PBEsol predicts that Sn6Se2S3 (space group C2) has a formation energy of -0.34 eV per atom.